DFT results

According to r²SCAN, CrPd12Au3 (space group P4/mmm) has a modulus of the Cr atomic spin moment with SO coupling of 3.27 Bohr magnetons, a modulus of the Pd atomic spin moment with SO coupling of 0.00 Bohr magnetons and a total spin magnetic moment with spin-orbit coupling of 0.00 μB per formula unit.